Ir$_{12}$Ni$_{3}$Ru (space group Immm) | PET-OMat-S (machine-learned potential) | bulk modulus 305 GPa
LaAt3 (space group Cmcm) | rVV10 | bulk modulus 21 GPa
C$_{3}$Ti$_{2}$V (space group I4/mmm) | PET-OMat-S (machine-learned potential) | bulk modulus 259 GPa
Ge$_{3}$Ru$_{4}$Ti (space group I4/mmm) | PBEsol | bulk modulus 242 GPa
ordered Ta$_{1.5}$Nb$_{1.5}$S$_{4}$ (space group Pm) | PET-MAD-S 1.6 (machine-learned potential) | bulk modulus 89 GPa
Ti2NbSn (space group Ama2) | PBEsol | bulk modulus 140 GPa
Bi3SbSe4Cl4 (space group Cm) | rVV10 | bulk modulus 24 GPa
Ag$_{2}$Cl$_{3}$Li (space group I4/mmm) | PBEsol | bulk modulus 49 GPa
Ba3Mg3Au6ZnCd2 (space group C2) | SevenNet-l3i5 (machine-learned potential) | bulk modulus 43 GPa
Ga$_{2}$IrRuSr (space group I$\bar{4}$m2) | PBEsol | bulk modulus 96 GPa
Ca2Zn3Al (space group P63/mmc) | r²SCAN | bulk modulus 57 GPa
Ca$_{4}$Sr$_{3}$Zn (space group P4/mmm) | PET-MAD-S 1.6 (machine-learned potential) | bulk modulus 16 GPa